Calculated properties

compound, symmetry, case, functional, result
monoclinic Li1 Ni4 O5, C2/m, -, r²SCAN, bulk modulus 192 GPa
Ca2OBr2, P21/c, (100) surface, r²SCAN, ionization energy 6.44 eV